Calculated properties

Compound & Symmetry & Case & Method & Remark & Result & observed \\
\hline
KAgBrI & R3m & - & HSE06@PBE & - & computed direct band gap 3.313 eV & - \\
MgHgZn2Te4 & P-4m2 & -1.5% uniaxial strain along [100] & HSE06 & - & computed bandgap 1.4 eV & - \\
Nb3WO8 & P2/m & -2% biaxial strain in the (001) plane & r2SCAN & - & atomic volume 11 Å³/atom & - \\
Ta2TiVC4 & P2/m, no. 10 & - & PBE & doubtful: it includes the strain energy of another functional's geometry & formation energy per atom -0.7 eV/atom & - \\
MoSeTe & P-6m2, no. 187 & -2.25% isotropic strain within the (0001) plane & SevenNet-0+D3(BJ) (machine-learned potential) & - & wavenumber of the lowest-lying optical phonon at the Brillouin zone centre (negative if imaginary) 18.98 1/cm & - \\
GaN & P-6m2 & - & r2SCAN+rVV10 & - & G_VRH 48.99 GPa; aggregate Young's modulus Y (VRH) 126.6 GPa; elastic stiffness coefficient c11 436.0 GPa; elastic stiffness coefficient c12 246.4 GPa; elastic stiffness coefficient c13 24.92 GPa & GaN (P63mc): Young's modulus 308 GPa (single crystal); GaN (wurtzite, P63mc): shear modulus 121 GPa (single crystal, indentation) \\
PbSnSSe & Pmm2, no. 25 & - & PET-OMat-S (machine-learned potential) & without LO-TO splitting & maximum zone-center phonon frequency (no LO-TO splitting) 158 1/cm & - \\
Na2CaNI & P4/mmm, no. 123 & +1.5% axial strain in the [100] direction & PBE & - & atomic volume 24 Å³/atom & - \\
Ta2Si6CGe7 & P3m1 & - & PBEsol & - & DOS near EF (about ±0.4 eV) 0.595 states/eV per atom & - \\
Al2B2N3As & Pmm2 & - & PBEsol & - & electron band mass 0.40 m0 & - \\
Cs2NaGaCl6 & P4/mmm, no. 123 & - & PBEsol & - & computed direct band gap 1.006 eV & - \\
Ta2Si3C3Sn2 & R3m & - & SevenNet-0 (machine-learned potential) & doubtful: it includes the strain energy of another functional's geometry & formation energy per atom 0.3 eV/atom & - \\